1. metathesis reaction WBr₅ + BCl₃ → WBr₄Cl + BBrCl₂ in the gas phase: r2SCAN-D4//ωB97X-D3(BJ) (remark: not checked against measurements; strong spin-orbit coupling is left out) transition-state enthalpy at 298 K relative to the separated reactants, doublet path, step 2 of 2 17.7 kJ/mol
2. bimolecular gas-phase addition step BCl₃ + MoOCl₃ → Mo(BCl₂O)Cl₄: PBE0-D3(BJ)//ωB97X-D3(BJ) (remark: not checked against measurements) transition-state enthalpy at 298 K relative to the separated reactants, doublet path, step 1 of 2 -3.1 kJ/mol
3. metathesis reaction W(CH₃)₆ + AlH₃ → WH(CH₃)₅ + AlH₂(CH₃) in the gas phase: PBE0-D3(BJ)//ωB97X-D3(BJ) (ωB97X-V for some structures) (remark: not checked against measurements) relative enthalpy ΔH of the singlet TS in step 1 of 2 at 298 K (separated reactants as zero) -22.4 kJ/mol
4. gas-phase reaction Ru(C2H5)Cp(CO)2 + Si(NH2)(OSiH3)3 → Ru(NHSi(OSiH3)3)Cp(CO)2 + C2H6, second reactant: a molecular model of an amino group on oxide; surface modeled: silicon oxynitride: ωB97M-V//ωB97X-D3(BJ) (remark: not checked against measurements) relative enthalpy ΔH of the singlet TS in step 2 of 3 at 298 K (separated reactants as zero) 78.9 kJ/mol
5. the gas-phase protolysis PtF6 + HCl → PtClF5 + HF: PBE0-D3(BJ)//ωB97X-D3(BJ) (remark: the same calculation in ωB97M-V missed its lab check on activation energies; strong spin-orbit coupling is left out) enthalpy of the activated complex at 298 K relative to the separated-reactant asymptote (triplet route, elementary step 1 of 2) -15.5 kJ/mol
6. the gas-phase protolysis GeCl(NH2)3 + NH3 → Ge(NH2)4 + HCl: ωB97M-V//ωB97X-D3(BJ) (remark: this method missed its lab check on activation energies) relative enthalpy ΔH of the singlet TS in step 1 of 2 at 298 K (separated reactants as zero) 18.6 kJ/mol
7. gas-phase reaction Hf(CH3O)(MeCp)2(CH3) + HOSiH2OSiH2OH → Hf(OSiH2OSiH2OH)(CH3O)(MeCp)(CH3) + MeCpH, path: direct proton transfer from the second OH; second reactant: a molecular model of a pair of neighbouring silanols; surface modeled: silica; MeCpH: 1-methylcyclopentadiene: PW6B95-D3(BJ)//ωB97X-D3(BJ) (remark: not checked against measurements; part of the path wasn't followed, so the barrier may be higher) relative enthalpy ΔH of the singlet TS in step 2 of 2 at 298 K (separated reactants as zero) 21.9 kJ/mol
8. gas-phase protolysis Ru(C2H5)Cp(CO)2 + HBr → RuCpBr(CO)2 + C2H6: r2SCAN-D4//ωB97X-D3(BJ) (remark: the same calculation in ωB97M-V missed its lab check on activation energies) relative enthalpy ΔH of the singlet TS in step 2 of 2 at 298 K (separated reactants as zero) 40.6 kJ/mol
9. reaction of SiHCl(NH₂)₂ with NH₃ to form SiH(NH₂)₃ and HCl in the gas phase: CCSD(T)//ωB97X-D3(BJ) (remark: the same calculation in ωB97M-V missed its lab check on activation energies) relative enthalpy ΔH of the singlet TS in step 1 of 2 at 298 K (separated reactants as zero) 24.6 kJ/mol
10. the gas-phase ligand exchange Ru(C2H5)Cp(CO)2 + SiH2I2 → RuCpI(CO)2 + SiH2ICH2CH3: ωB97M-V//ωB97X-D3(BJ) (remark: not checked against measurements; DFT didn't confirm the whole path; part of the path wasn't followed, so the barrier may be higher) relative enthalpy ΔH of the singlet TS at 298 K (separated reactants as zero) 143.8 kJ/mol
11. reaction of Ta(NH₂)I₄ with NH₃ to form Ta(NH₂)₂I₃ and HI in the gas phase: PBE0-D3(BJ)//ωB97X-D3(BJ) (remark: the same calculation in ωB97M-V missed its lab check on activation energies) relative enthalpy ΔH of the singlet TS in step 1 of 2 at 298 K (separated reactants as zero) -1.7 kJ/mol
12. gas-phase conversion of Ti(N(CH₃)₂)4 to Ti(N(CH₃)₂)3(SiHCl₂) by SiH₂Cl₂ with elimination of HN(CH₃)₂: PW6B95-D3(BJ)//ωB97X-D3(BJ) (remark: not checked against measurements; part of the path wasn't followed, so the barrier may be higher) relative enthalpy ΔH of the singlet TS in step 2 of 2 at 298 K (separated reactants as zero) 56.8 kJ/mol